Computed values

Fe3Cu2 [R-3m] by MACE-MPA-0 (machine-learned potential) (remark: not the ground state) → lowest optical phonon at the zone centre (negative if imaginary) 55.82 cm⁻¹
ordered SnSe0.5Te0.5 [P4/mmm], on the lattice of Ge2SeTe by GGA-PBEsol → lowest optical phonon at the zone centre (negative if imaginary) 24.78 cm⁻¹
InCdTiCl6 [P312] by GGA-PBEsol → lowest optical phonon at the zone centre (negative if imaginary) 36.07 cm⁻¹
TiNbNiSi3 [Amm2] by MACE-MPA-0 (machine-learned potential) → lowest optical phonon at the zone centre (negative if imaginary) 109.4 cm⁻¹
La2Pt2Pd2P3 [I-4m2] by PET-MAD-S 1.6 (machine-learned potential) → lowest optical phonon at the zone centre (negative if imaginary) 58.75 cm⁻¹
Ga5NPAs3 [Cm] by GGA-PBEsol → lowest optical phonon at the zone centre (negative if imaginary) 65.66 cm⁻¹
Mn5ZnGa4 [P4/mmm] by SevenNet-0 (machine-learned potential) → lowest optical phonon at the zone centre (negative if imaginary) 51.89 cm⁻¹
RbNaPb2P2 [P3m1] by PET-OMat-S (machine-learned potential) → lowest optical phonon at the zone centre (negative if imaginary) 23.76 cm⁻¹
NbWMo4 [Cmmm] by SevenNet-0 (machine-learned potential) → lowest optical phonon at the zone centre (negative if imaginary) 44.98 cm⁻¹
Y2SeH4 [R-3m] by MACE-MPA-0 (machine-learned potential) → lowest optical phonon at the zone centre (negative if imaginary) 102.6 cm⁻¹
MgCdZn2O4 [Pm], +1% biaxial strain in the (010) plane by GGA-PBEsol → lowest optical phonon at the zone centre (negative if imaginary) 66.25 cm⁻¹
NbPd [P4/mmm] by MACE-MPA-0 (machine-learned potential) → lowest optical phonon at the zone centre (negative if imaginary) 128.0 cm⁻¹
Zn2Pb2As3P [C2] by PET-OMat-S (machine-learned potential) → lowest optical phonon at the zone centre (negative if imaginary) 48.37 cm⁻¹
Ir2BC3 [Fmm2] by HSE → lowest optical phonon at the zone centre (negative if imaginary) 87.55 cm⁻¹
CaHgGe [Pnma] by PET-MAD-S 1.6 (machine-learned potential) → lowest optical phonon at the zone centre (negative if imaginary) 28.92 cm⁻¹
Ba2ScSe4 [I4/mmm] by SevenNet-l3i5 (machine-learned potential) → lowest optical phonon at the zone centre (negative if imaginary) 26.44 cm⁻¹
anti-CdCl2-type dicesium oxide, +3% biaxial strain in the (0001) plane by PET-OMat-S (machine-learned potential) → lowest optical phonon at the zone centre (negative if imaginary) 50.80 cm⁻¹
V2SnO6 [C2/c] by MACE-MPA-0 (machine-learned potential) → lowest optical phonon at the zone centre (negative if imaginary) 65.38 cm⁻¹
BeCd6S7 [R3] by PET-OMAD-S+D3(BJ) (machine-learned potential) → lowest optical phonon at the zone centre (negative if imaginary) 51.31 cm⁻¹
BiInS3 [R3m] by rVV10 → lowest optical phonon at the zone centre (negative if imaginary) 42.53 cm⁻¹
Y3ScGa4O12 [Pm] by GGA-PBEsol → lowest optical phonon at the zone centre (negative if imaginary) 99.12 cm⁻¹, mean electronic relative permittivity 4.690, long-wavelength refractive index (mean over directions) 2.166
ordered GaTe0.5Se0.5 [P-6m2] by HSE06+D3 → lowest optical phonon at the zone centre (negative if imaginary) 15.57 cm⁻¹
AgSbS2 [P4mm] by GAM → lowest optical phonon at the zone centre (negative if imaginary) -155.6 cm⁻¹
Sr2BiI [R-3m] by GGA-PBEsol → lowest optical phonon at the zone centre (negative if imaginary) 49.27 cm⁻¹
Ti4AuZn3 [P4/mmm] by SevenNet-l3i5 (machine-learned potential) → lowest optical phonon at the zone centre (negative if imaginary) 57.98 cm⁻¹
NiWSb2 [P63/mmc] by PET-OMat-S (machine-learned potential) → lowest optical phonon at the zone centre (negative if imaginary) 66.43 cm⁻¹
C14H30Cl2N4O8 [P1], at 3 GPa by rVV10 → lowest optical phonon at the zone centre (negative if imaginary) 40.88 cm⁻¹
MnZn4Cd2 [I4/mmm] by GGA-PBEsol (remark: not the ground state) → lowest optical phonon at the zone centre (negative if imaginary) 40.16 cm⁻¹
Hg6Se4TeS [C222] by SevenNet-l3i5 (machine-learned potential) → lowest optical phonon at the zone centre (negative if imaginary) 15.79 cm⁻¹
Cu4MnSi2S7 [C2] by MACE-MPA-0 (machine-learned potential) → lowest optical phonon at the zone centre (negative if imaginary) 68.61 cm⁻¹
AuCd2GaS4 [I-42m] by PET-MAD-S 1.6+D3(BJ) (machine-learned potential) → lowest optical phonon at the zone centre (negative if imaginary) -44.84 cm⁻¹
C6H10Cl4N4Ni [P-1] by rVV10 → lowest optical phonon at the zone centre (negative if imaginary) 39.70 cm⁻¹